Within DFT-PBEsol, cobalt at the coincidence-lattice interface of molybdenum (110) with the (0001) face of β-phase Si$_3$N$_4$ (one impurity atom per 1.05 nm², near-coincidence match of 15:2 surface cells, in-plane rotation 19.5°, misfit accommodated by straining Si$_3$N$_4$ 3.6% and 1.5%) (remark: the same calculation in r2SCAN missed its lab check; an idealized interface, with no sites tried inside the Si3N4; the fracture surfaces are metastable; the parted face has a broken bond, near which the guest sits; includes a transfer of charge that parted faces wouldn't have) is found to have a Rice-Wang change in the work of separation per solute atom (negative if embrittling) (solute on the Si3N4 fracture surface) of 0.29 eV.
Bi at the Σ19 (116) symmetric tilt grain boundary about [1-10] in bcc Mo (area per solute atom of 0.61 nm²) was studied in DFT-PBEsol (remark: only its sign in r2SCAN was checked against measurements), where its Rice-Wang change in the work of separation per solute atom (negative if embrittling) (solute left where the cleavage finds it) equals -1.66 eV.
Within DFT (r2SCAN), the (21-31) twin boundary in hcp Ru with F solute (area per solute atom of 0.93 nm²) (remark: only its sign was checked against measurements; the host has moments that may be an artifact) is found to have a Rice-Wang change in the work of separation per solute atom (negative if embrittling) (solute left where the cleavage finds it) of -3.08 eV and a change in the work of separation per area (solute left where the cleavage finds it) of -0.53 J/m².
the Ir(111)/Si-terminated 3C-SiC(111) coincidence interface containing W (one impurity atom per 0.77 nm², near-coincidence match of 4:3 surface cells, in-plane rotation 30°, misfit accommodated by straining SiC 1.9% and 1.9%) was studied in DFT (r2SCAN) (remark: this method missed its lab check; an idealized interface, with no sites tried inside the SiC; the conductor would break within itself first), where its Rice-Wang change in the work of separation per solute atom (negative if embrittling) (solute on the Ir fracture surface) equals -0.32 eV and its change in the work of separation per area (solute on the Ir fracture surface) equals -0.07 J/m².
Within DFT-PBEsol, Pt at the Σ5 (310)[001] symmetric tilt grain boundary in fcc Cu (one solute atom per 0.81 nm²) (remark: only its sign in r2SCAN was checked against measurements) is found to have a Rice-Wang change in the work of separation per solute atom (negative if embrittling) (solute left where the cleavage finds it) of 0.54 eV.
Within RPBE, substitutional S on the Co sublattice at the B20 CoSi(001)/bcc Ta(110) coincidence interface (one solute atom per 1.15 nm², with Ta strained 2.7% and -3.2% to fit a 6:15 surface-cell match at 1° rotation) (remark: the same calculation in r2SCAN missed its lab check; an idealized interface, with no sites tried inside the Ta; a lower, rearranged form isn't counted; the interface was relaxed in a higher electronic state; a lower, rearranged form on a fracture surface isn't counted; the host has moments that may be an artifact; the conductor would break within itself first) is found to have a Rice-Wang change in the work of separation per solute atom (negative if embrittling) (solute on the Ta fracture surface) of -3.23 eV.
Within DFT-PBEsol, interstitial B at the coincidence interface of RuAl(110) with O-terminated α-quartz SiO2(0001) (one solute atom per 1.26 nm², matched at 10:6 surface cells, rotated by 0°, SiO2 strained by 1.1% and -1%) (remark: the same calculation in r2SCAN missed its lab check; an idealized interface, with no sites tried inside the SiO2; the partner has distorted; the fracture surfaces are metastable; a lower, rearranged form isn't counted; the interface was relaxed in a higher electronic state; on the faces it's nearly two separate defects; the conductor would break within itself first; the bare oxygen-rich face may have a lower form) is found to have a Rice-Wang change in the work of separation per solute atom (negative if embrittling) (solute on the RuAl fracture surface) of -0.55 eV.
the W_Si substitutional defect at the (101) twin boundary in MnP-type NiSi (area per solute atom of 1.01 nm²) was studied in DFT (r2SCAN) (remark: not checked against measurements; the fracture surfaces are metastable; may depend strongly on the coverage), where its Rice-Wang change in the work of separation per solute atom (negative if embrittling) (solute at its most stable site on either fracture surface) equals 0.18 eV, its change in the work of separation per area (solute at its most stable site on either fracture surface) equals 0.03 J/m² and its free-surface segregation energy from a substitutional site in bulk NiSi (negative if bound) (solute at its most stable site on either fracture surface) equals -1.21 eV.
Within DFT (r2SCAN), Ru at the Σ5 (310)[001] symmetric tilt grain boundary in bcc W (one solute atom per 0.79 nm²) (remark: only its sign was checked against measurements) is found to have a Rice-Wang change in the work of separation per solute atom (negative if embrittling) (solute at its most stable site on either fracture surface) of -0.70 eV and a change in the work of separation per area (solute at its most stable site on either fracture surface) of -0.14 J/m².
Within DFT-PBEsol, carbon interstitial at the coincident-site interface joining IrAl(110) to the Ta-terminated WC-type TaN(0001) face (one impurity atom per 1.14 nm², near-coincidence match of 9:16 surface cells, in-plane rotation 5.9°, misfit accommodated by straining TaN -0.4% and -4.2%) (remark: the same calculation in r2SCAN missed its lab check; an idealized interface, with no sites tried inside the TaN; the conductor would break within itself first) is found to have a Rice-Wang change in the work of separation per solute atom (negative if embrittling) (solute on the IrAl fracture surface) of 0.69 eV.